According to r²SCAN, tetragonal W4Mo3 [I4/mmm] has an optical dielectric constant (real part, 633 nm) of 5.1 and an absorptive part ε2 of the complex permittivity for 633 nm light of 30.
According to r²SCAN, tetragonal FeNiP [P4/nmm] has an optical dielectric constant (real part, 633 nm) of 1.9 and an absorptive part ε2 of the complex permittivity for 633 nm light of 24.
According to r²SCAN, Mg4ZnGa5 [P4/mmm] has an optical dielectric constant (real part, 633 nm) of -26 and an absorptive part ε2 of the complex permittivity for 633 nm light of 7.1.
According to r²SCAN, Mg7Zn2 [P-3m1] has an optical dielectric constant (real part, 633 nm) of -33 and an absorptive part ε2 of the complex permittivity for 633 nm light of 15.
According to r²SCAN, orthorhombic CoNiZn2 [Cmmm] has an optical dielectric constant (real part, 633 nm) of -5.9 and an absorptive part ε2 of the complex permittivity for 633 nm light of 21.
At the r²SCAN level, orthorhombic Mo3MnB4 [Pmm2] shows an optical dielectric constant (real part, 633 nm) of -1.2 and an absorptive part ε2 of the complex permittivity for 633 nm light of 24.
According to r²SCAN, tetragonal YMg4Pd2 [P4_2/mnm] has an optical dielectric constant (real part, 633 nm) of -10 and an absorptive part ε2 of the complex permittivity for 633 nm light of 11.
At the r²SCAN level, rhombohedral Sc3NbNi8 [R3m] shows an optical dielectric constant (real part, 633 nm) of -17 and an absorptive part ε2 of the complex permittivity for 633 nm light of 24.
At the r²SCAN level, tetragonal BaPtAl3 [I4mm] shows an optical dielectric constant (real part, 633 nm) of -11 and an absorptive part ε2 of the complex permittivity for 633 nm light of 15.
At the r²SCAN level, tetragonal MoFe2Ni9 [P4/mmm] shows an optical dielectric constant (real part, 633 nm) of -12 and an absorptive part ε2 of the complex permittivity for 633 nm light of 40.
At the r²SCAN level, tetragonal HfPt2Cu [I4/mmm] shows an optical dielectric constant (real part, 633 nm) of 7.8 and an absorptive part ε2 of the complex permittivity for 633 nm light of 22.
At the r²SCAN level, orthorhombic ScZrGa2 [Amm2] shows an optical dielectric constant (real part, 633 nm) of 0.35 and an absorptive part ε2 of the complex permittivity for 633 nm light of 15.